DFT results

CuO4Sc2 in P21/c, #14 by DFT-r2SCAN → enthalpy of formation -2.92 eV/atom
GaS8V4 in F-43m, #216 by DFT-r2SCAN → absolute spin polarisation at the Fermi level 100 %, FM stabilisation energy against the most favourable competing order 13 meV per magnetic atom
Cu2O6W in P42/mnm, #136 by DFT-r2SCAN → volume per atom 10.2 Å³ per atom
cotunnite-type MnF2 in Pnma by r2SCAN+U → net magnetization 0.00 μB per atom